According to HISS, InPd₄Ni [Cmmm] (at 1.5 GPa) (remark: doubtful: it relaxed to a cell whose proportions differ from the given one's by over 8%) has a V/N of 15.1 Å^3/atom.

According to SOGGA, NbRhAl5 [P4/mmm] has a V/N of 15.9 Å^3/atom.

According to SevenNet-l3i5 (machine-learned potential), Sb₇O₅F₁₁ [C2] has a V/N of 16.2 Å^3/atom.

According to DFT-PBEsol, PbAu₂Ag [Cmc2₁] (-2.25% biaxial strain in the (100) plane) has a V/N of 20.2 Å^3/atom.